First-principles data

Formula, Space group, System, Method, Remark, ΔEf [eV atom⁻¹]
AgTl2Sb, Amm2, -, RPA@r²SCAN, doubtful: it includes the strain energy of another functional's geometry, 0.1
CuCa4O5, I4/m, -, DFT-LDA, doubtful: it includes the strain energy of another functional's geometry, -2.9
Ga3Cu, Cmmm, -, AM05, doubtful: it includes the strain energy of another functional's geometry, 0.0
Cd2Hg3Te5, R3m, -, vdW-DF, doubtful: it includes the strain energy of another functional's geometry, -0.3
lithium hexafluoroplumbate, P321, -, DFT-LDA, doubtful: it includes the strain energy of another functional's geometry, -2.6
Al2CoCu2, I4/mmm, -, HSE, -, -0.1
Pb3ZnPt4Ce2, P-4m2, -, HSE, doubtful: it includes the strain energy of another functional's geometry, -0.8
AlAgMgSe3, Cm, -, PET-OMat-S+D3(BJ) (machine-learned potential), -, -0.8
Ta2TiSiC4, R3m, -, GGA-PBEsol, -, -0.4
MoV3C4, I4/mmm, -, N12, doubtful: it includes the strain energy of another functional's geometry, -0.3
Ag4Pd2Ti, C2/m, -, r²SCAN, -, -0.2
Cu4Ag2Ni, R3m, -, GGA-PBEsol, -, 0.1
ordered Ta0.25Nb0.75Fe2, R3m, magnetic ordering: ferromagnetic, mBEEF, doubtful: it includes the strain energy of another functional's geometry, -0.1
Mo3SnSSe7, Pm, -, r²SCAN+D3(BJ), -, -0.5
Zr4PdNi, I422, -, mBEEF, -, -0.4
Pd10AlGaAs2, I4/mmm, -, HSE, -, -0.7